## Ni₂Si (space group Cmcm)
r2SCAN meta-GGA results
unscreened plasma energy of free electrons: 4.38 eV
least unscreened plasma energy over polarisations: 3.59 eV
lowest plasmon: 19.84 eV
plasmonic quality −ε1/ε2 at 633 nm: 0.37
sunlight absorbed by an opaque piece: 39 %
daylight through a 10 nm film: 29 %
measured: Ni2Si (Pnma): plasma energy = 2.4 eV (optical)

## AlCScZr₂ (space group P4/mmm)
r2SCAN meta-GGA results
unscreened plasma energy of free electrons: 3.77 eV
least unscreened plasma energy over polarisations: 3.68 eV
lowest plasmon: 15.79 eV
sunlight absorbed by an opaque piece: 52 %
daylight through a 10 nm film: 18 %
width of hyperbolic range: 0.00 eV

## Ag₂Ca₅Cu (space group Pbam)
r2SCAN meta-GGA results
unscreened plasma energy of free electrons: 3.22 eV
least unscreened plasma energy over polarisations: 2.93 eV
lowest plasmon: 10.00 eV
plasmonic quality −ε1/ε2 at 633 nm: 1.6
sunlight absorbed by an opaque piece: 27 %
daylight through a 10 nm film: 51 %

## BaAuZn2Ga (space group Imm2)
r2SCAN meta-GGA results
unscreened plasma energy of free electrons: 4.44 eV
least unscreened plasma energy over polarisations: 4.15 eV
lowest plasmon: 10.60 eV
plasmonic quality −ε1/ε2 at 633 nm: 0.78
sunlight absorbed by an opaque piece: 34 %
daylight through a 10 nm film: 28 %

## Ni2Sn5 (space group C2/c)
r2SCAN meta-GGA results
unscreened plasma energy of free electrons: 4.77 eV
least unscreened plasma energy over polarisations: 4.00 eV
lowest plasmon: 14.47 eV
plasmonic quality −ε1/ε2 at 633 nm: 0.39
sunlight absorbed by an opaque piece: 30 %
daylight through a 10 nm film: 13 %

## TaVNi (space group Amm2)
r2SCAN meta-GGA results
unscreened plasma energy of free electrons: 2.02 eV
least unscreened plasma energy over polarisations: 1.68 eV
lowest plasmon: 20.49 eV
plasmonic quality −ε1/ε2 at 633 nm: 0.11
sunlight absorbed by an opaque piece: 36 %
daylight through a 10 nm film: 16 %

## AlCu₂InRh₂Ti₂ (space group P4̄m2)
r2SCAN meta-GGA results
unscreened plasma energy of free electrons: 3.44 eV
least unscreened plasma energy over polarisations: 3.35 eV
lowest plasmon: 14.54 eV
sunlight absorbed by an opaque piece: 47 %
daylight through a 10 nm film: 26 %
width of hyperbolic range: 0.00 eV

## Hf4Cu2Zn5 (space group P2/m)
r2SCAN meta-GGA results
unscreened plasma energy of free electrons: 3.29 eV
least unscreened plasma energy over polarisations: 2.40 eV
lowest plasmon: 14.78 eV
plasmonic quality −ε1/ε2 at 633 nm: 0.34
sunlight absorbed by an opaque piece: 38 %
daylight through a 10 nm film: 29 %